DFT results

transition-state theory on optB88-vdW//r2SCAN+rVV10 (no better than guessing on published processes) gives the initial uptake of bis(cyclopentadienyl)dimethylhafnium after the inhibitor (dimethylamino)trimethylsilane (100 Pa; a full layer wherever it stays) on clean tungsten (110) versus OH-terminated amorphous SiO$_{2}$ (4.1 OH/nm²) (precursor pressure at the surface 10 Pa) (remark: r2SCAN+rVV10 missed its lab check on sticking probabilities; first steps on ideal surfaces, not a film's selectivity; one patch of a glass that a learned potential made; the slab has a lower form; this approach missed its lab check on selectivity; uptake on SiO2 is rough; uptake on W(110) is rough) a lg of the substrate-to-substrate uptake rate ratio, W(110) divided by SiO$_{2}$, T = 150 °C of 8.2.